Computed values

With r²SCAN, we obtain for orthorhombic ScVRh2Sb2 [#31] an electron effective mass of 1.40 m_e.
With r²SCAN+rVV10, we obtain for C28H40N2 [P-1] an electron mass (along a) of 16 m_e.
Calculations on orthorhombic LiAsF6·H2O [#74] with r²SCAN yield an elastic constant (C44) of 16.4 GPa, an elastic constant (C55) of 15.4 GPa and an elastic constant (C66) of 20.2 GPa.
Calculations on CaLa2Se4 [I-42d] with r²SCAN+rVV10 shifted to the HSE06 gap yield a refractive index at long wavelengths of 2.72, an electronic permittivity of 7.42, a refractive index at 589 nm of 2.97, a birefringence at long wavelengths of 0.029, a birefringence at 589 nm of 0.034 and an onset of direct absorption at 1 per μm of 2.80 eV.
With r²SCAN, we obtain for cubic ZnGaCr4S8 [#216] a mean Bader basin volume (Zn) of 13.4 Å³, a mean Bader basin volume (Ga) of 13.6 Å³, a mean Bader basin volume (Cr) of 9.8 Å³ and a mean Bader basin volume (S) of 23.2 Å³.
With r²SCAN+rVV10 shifted to the HSE06 gap, we obtain for triclinic NiSc6Br10 [#2] a theoretical onset above band gap of 0.10 eV, an onset of direct absorption at 10 per μm of 1.37 eV, a direct absorption at 589 nm of 5.3 per μm and an efficiency of an ideal solar cell 0.5 μm thick by direct absorption of 29.5 %.
Calculations on orthorhombic LuNi2SiH [#63] with r²SCAN yield an interband ε2 (3 eV) of 12 and an interband ε2 (5 eV) of 7.1.
Calculations on tetragonal Y4Ga2N [#139] with r²SCAN yield a nearest neighbours (Y–N) of 2.32 Å and a nearest neighbours (Y–Ga) of 2.96 Å.
Calculations on hexagonal Hf4GeC2S [#187] with r²SCAN yield an elastic constant (C11) of 307 GPa, an elastic constant (C12) of 83.5 GPa, an elastic constant (C13) of 109 GPa, an elastic constant (C33) of 324 GPa and an elastic constant (C44) of 134 GPa.
With r²SCAN, we obtain for CuSe [Cmcm] a reflectance (450 nm) of 23 %, a reflectance (550 nm) of 34 %, a reflectance (633 nm) of 26 % and a reflectance (650 nm) of 25 %.
Calculations on rhombohedral CaLa4Al2 [#166] with r²SCAN yield a colour CIELAB (L*) of 82, a colour CIELAB (a*) of 0.00, a colour CIELAB (b*) of 0.00 and a colour CIELAB (C*) of 0.00.
With r²SCAN, we obtain for monoclinic KLiZnO2 [#12] an electrons per atom (filled shells, K 3p) of 5.9, a band centre from the valence band top (filled shells, K 3p) of -12.96 eV, an electrons per atom (filled shells, Zn 3d) of 9.9, a band centre from the valence band top (filled shells, Zn 3d) of -4.81 eV, an electrons per atom (filled shells, O 2p) of 5.4 and a band centre from the valence band top (filled shells, O 2p) of -1.78 eV.
Calculations on cubic BaSrZnGe [#216] with r²SCAN yield a formation energy of -0.43 eV/atom.
With r²SCAN, we obtain for monoclinic MgAu2F12 [#15] a theoretical least direct gap of 2.46 eV and a theoretical band gap with spin-orbit coupling of 2.46 eV.
Calculations on tetragonal Ag3SbS4 [#121] with r²SCAN yield a band centre from the valence band top (filled shells, S 3p) of -3.13 eV.
Calculations on Zr6TiIn [P4/mmm] with r²SCAN yield an electrons per atom (filled shells, In 5p) of 2.6 and a band centre from the Fermi level (filled shells, In 5p) of -2.24 eV.